Ta2Co6B (space group Fm-3m), (211) surface by r2SCAN => surface energy γ 2.89 J/m²
YAlC (space group Cmcm), (130) surface by r2SCAN => surface energy γ 1.36 J/m²
BiSb₃Se₆ (space group P2₁/m), (20-1) facet by r2SCAN+rVV10 => surface energy γ 0.26 J/m²
Li5AsS4Br2 (space group Amm2), (110) surface by r2SCAN+rVV10 => surface energy γ 0.37 J/m²
Ba₂La₂O₅ (space group Pnma), (101) facet by r2SCAN => surface energy γ 0.73 J/m²
TiMoN2 (space group Pmmn), (001) surface by r2SCAN => surface energy γ 2.20 J/m²
CuPdSbS3 (space group P212121), (101) surface by r2SCAN+rVV10 => surface energy γ 0.61 J/m²
CaZn₂O₃ (space group Cmc2₁), (310) facet by r2SCAN => surface energy γ 1.04 J/m²
MnFeAl (space group P63/mmc), (11-20) surface by r2SCAN (remark: perhaps lowered by a distortion) => surface energy γ 1.92 J/m²
GaSn2Bi (space group R3m), (11-26) surface by r2SCAN => surface energy γ 0.53 J/m²
PbY2Te4 (space group C2/m), (40-1) surface by r2SCAN+rVV10 => surface energy γ 0.39 J/m²
Fe₆Si₂B (space group P-62m), (11-21) facet by r2SCAN => surface energy γ 2.21 J/m²